Calculated properties

| crystal | symmetry | case | method | result |
|---|---|---|---|---|
| MgNaAs | P4/nmm | under biaxial strain of +2% in the (001) plane, other dimensions fixed | PET-OMat-S (machine-learned potential) | E_strained − E_unstrained 4.359 meV/atom; average in-plane stress (tensile positive) 1.421 GPa |
| AlInP₂ | P-4m2 | -0.8% uniaxial strain parallel to [110] | GFN1-xTB (tight binding) | E_strained − E_unstrained 0.269 meV/atom; uniaxial tensile stress (negative in compression) -0.454 GPa |